Compound; Symmetry; Case; Theory; Result; observed
Y2CrN3; #71; -; GGA-PBEsol; "density 6.09 g/cm³; energy above competing phases 95 meV/atom; states at Fermi level 0.50 per eV per atom"; -
MgZr2N3; #15; -; GGA-PBEsol; "density 6.05 g/cm³; energy above competing phases 16 meV/atom; states at Fermi level 0.21 per eV per atom"; -
Ba3Hf4Ta4O21; #158; -; r²SCAN; "density 7.99 g/cm³; energy above competing phases 24 meV/atom; cohesive energy 7.31 eV/atom"; -
Os3IrSi4; #146; -; r²SCAN; "density 13.37 g/cm³; energy above competing phases 97 meV/atom; cohesive energy 6.64 eV/atom; states at Fermi level 0.42 per eV per atom"; -
ReSi2; I4/mmm; -; r²SCAN; "density 10.28 g/cm³; energy above competing phases 234 meV/atom; cohesive energy 5.78 eV/atom; states at Fermi level 0.40 per eV per atom"; density 10.7 g/cm³ (MoSi2 type (C11b), X-ray density)
Si16C17; #157; -; r²SCAN; "density 3.23 g/cm³; energy above competing phases 49 meV/atom; cohesive energy 6.43 eV/atom"; -
BaPtP2O7; C2/m; -; r2SCAN+rVV10; "density 5.19 g/cm³; cohesive energy 5.53 eV/atom"; -
Zn4W4Mo3N14; #187; -; r²SCAN; "density 10.16 g/cm³; cohesive energy 5.27 eV/atom"; -
ScNb3Se6; P6322; -; r2SCAN+rVV10; "density 6.26 g/cm³; energy above competing phases -37 meV/atom; cohesive energy 5.39 eV/atom"; -
KH; P63/mmc; -; r²SCAN; "density 1.48 g/cm³; energy above competing phases 15 meV/atom; cohesive energy 1.87 eV/atom"; "KH (B1, Fm-3m): density 1.47 g/cm³; KH (Fm-3m): cohesive energy 1.89 eV per atom"
C16 Zr2Ni; I4/mcm; no spin; r²SCAN; "density 7.30 g/cm³; cohesive energy 5.63 eV/atom; states at Fermi level 0.952 per eV per atom"; Zr2Ni (I4/mcm): density 7.234 g/cm³ (single crystal, 293 K)
La2Sc3S6; C2/m; -; r2SCAN+rVV10; "density 4.10 g/cm³; energy above competing phases 46 meV/atom; cohesive energy 5.88 eV/atom; states at Fermi level 0.47 per eV per atom"; -
ferrous dithionate; #2; -; r2SCAN+U; "density 2.76 g/cm³; energy above competing phases 71 meV/atom"; -
CoBeAl3; #63; -; r²SCAN; "density 3.67 g/cm³; energy above competing phases 62 meV/atom; cohesive energy 4.12 eV/atom; states at Fermi level 0.26 per eV per atom"; -
Hf2TiN3; #139; -; r²SCAN; "density 11.21 g/cm³; energy above competing phases 31 meV/atom; cohesive energy 7.19 eV/atom; states at Fermi level 0.34 per eV per atom"; -
Y3NiRh2; Cmcm; -; r²SCAN; "density 7.06 g/cm³; energy above competing phases 23 meV/atom; cohesive energy 5.33 eV/atom; states at Fermi level 0.47 per eV per atom"; -
LiFe3Te4; #215; -; r²SCAN; "density 4.97 g/cm³; energy above competing phases 126 meV/atom; cohesive energy 3.28 eV/atom"; -
NdAsSe; #11; -; r2SCAN+rVV10; "density 6.79 g/cm³; energy above competing phases -84 meV/atom"; -
MgThV2O8; #4; -; r2SCAN+U; "density 5.31 g/cm³; energy above competing phases 47 meV/atom"; -
YGe2; #141; -; r²SCAN; "density 5.99 g/cm³; energy above competing phases 122 meV/atom; cohesive energy 4.53 eV/atom; states at Fermi level 0.33 per eV per atom"; -
Fe4NiRh; #156; -; r²SCAN; "density 8.67 g/cm³; energy above competing phases 51 meV/atom; cohesive energy 4.89 eV/atom; states at Fermi level 0.92 per eV per atom"; -
Zr2Os3Sb2; #160; -; r²SCAN; "density 12.66 g/cm³; energy above competing phases 92 meV/atom; cohesive energy 6.21 eV/atom"; -
CuN3; I41/amd; -; r2SCAN+rVV10; "density 3.85 g/cm³; energy above competing phases 598 meV/atom; cohesive energy 4.07 eV/atom"; CuN3 (I41/a): density 3.26 g/cm³ (293 K)
TaW4Si9P; #107; -; r²SCAN; "density 9.78 g/cm³; cohesive energy 6.01 eV/atom; states at Fermi level 0.228 per eV per atom"; -